## Sn₁₅AuCsTe₁₅ (space group P1)
r2SCAN+rVV10 results
ΔH_f: -0.29 eV atom⁻¹

## Zr₃H₅ (space group C2/m), (0 0 1) face, differently terminated
r2SCAN meta-GGA results
surface energy σ: 1.72 J/m2

## Al₂Ir₂Os₂ZrHf (space group P-4m2), (0 0 1) face
r2SCAN meta-GGA results
remark: may be polar
surface energy σ: 2.86 J/m2

## NaLiGa2Ge2Se8 (space group P-4)
r2SCAN+rVV10 results
bulk modulus: 27 GPa

## Mg4Zn2Ni3O9 (space group Fm-3m)
HSE06 hybrid DFT results
computed direct band gap: 4.44 eV
ρ: 5.43 g/cm³
energy above the lowest-energy combination of other phases: 35 meV per atom

## Ca₂Si₅N₈ (space group P2₁)
r2SCAN+U, at the ground state's structure results
predicted Ce³⁺ 5d level position below the host CBM: 1.16 eV

## ThGe (space group Fm-3m)
r2SCAN meta-GGA results
average energy of a set of vacancies: 3.58 eV

## ThCr2Si2-type Ni₂LaAs₂, (1 0 3) face
RPBE results
RPBE ΔE_ads(*H): 0.35 eV
RPBE ΔE_ads(*S): -0.88 eV
ΔE_H* − ΔE_S* (RPBE): 1.23 eV

## Bi₂Rh (space group Pa-3)
r2SCAN+rVV10 results
ΔH_f: -0.12 eV atom⁻¹

## InMg₂LiS₄ (space group P4/mmm)
r2SCAN meta-GGA results
bulk modulus: 76 GPa

## LiSrYbAlSbSe2 (space group R-3m)
r2SCAN meta-GGA results
bulk modulus: 47 GPa

## Ni₈WSb (space group R-3m)
r2SCAN meta-GGA results
ρ: 10.91 g/cm³
energy above the lowest-energy combination of other phases: 103 meV per atom
cohesive energy: 4.75 eV atom⁻¹
DOS at E_F: 0.64 per eV per atom